{"formula": "Ba12Cl5F19", "sg": "P-62m, no. 189", "xc": "r²SCAN shifted to the HSE06 gap", "absorption threshold for vertical transitions at α = 1 μm⁻¹ [eV]": 7.93, "calculated E_onset − E_g [eV]": 0.48, "absorption threshold for vertical transitions at α = 10 μm⁻¹ [eV]": 8.48, "linear absorption coefficient (direct transitions, 589 nm) [per μm]": 0.00, "ideal solar cell efficiency for a 0.5 μm thick absorber with direct absorption only [%]": 0.0}
{"formula": "PtNi3Ca2As4", "sg": "P-4m2, no. 115", "xc": "r2SCAN", "calculated fundamental gap including spin–orbit effects [eV]": 0.00}
{"formula": "NpCsGeI6", "sg": "C2, no. 5", "xc": "r²SCAN+rVV10", "V/N [Å³/atom]": 49}
{"formula": "Mg3Dy", "sg": "Fm-3m, no. 225", "xc": "r2SCAN", "Im ε_inter at ħω = 3 eV": 14, "Im ε_inter at ħω = 5 eV": 3.9}